Simulation summary

DFT (r2SCAN) run on Cu2Mg2Eu3P4 (P-3m1) finished: heat of formation = -1.08 eV atom⁻¹
r²SCAN+rVV10 run on BaTcN3 (Cmcm) finished: heat of formation = -0.56 eV atom⁻¹
PET-OMat-S (machine-learned potential) run on Mo2N (P-31m) finished: heat of formation = -0.32 eV atom⁻¹; vs expt.: Mo2N (phase not stated): formation enthalpy = -19.5 kcal/mol (298 K)
DFT-LDA run on CuLa2Ca (P4mm) (remark: doubtful: it includes the strain energy of another functional's geometry) finished: heat of formation = 0.03 eV atom⁻¹
vdW-DF-cx run on CoTa2P (Amm2) finished: heat of formation = -0.65 eV atom⁻¹
DFT (PBEsol) run on VTi (Pm-3m) (remark: not the ground state; doubtful) finished: heat of formation = 0.13 eV atom⁻¹
DFT (PBEsol) run on ordered Cs0.5Rb0.5CdP (P4mm) finished: heat of formation = -0.36 eV atom⁻¹
SCAN+rVV10 run on ZnAuLaAs2 (P3m1) finished: heat of formation = -0.81 eV atom⁻¹
r²SCAN+rVV10 run on Al4NiCuTa4 (Amm2) (remark: doubtful: it includes the strain energy of another functional's geometry) finished: heat of formation = -0.28 eV atom⁻¹
r²SCAN+D3(BJ) run on PbLi2Se2 (P-3m1) (remark: doubtful: it includes the strain energy of another functional's geometry) finished: heat of formation = -1.11 eV atom⁻¹
r²SCAN+rVV10 run on Al4ZnAu (I4_1/amd) finished: heat of formation = -0.22 eV atom⁻¹
MS-B86bl run on GaAl3P3Sb (Cm) finished: heat of formation = -0.41 eV atom⁻¹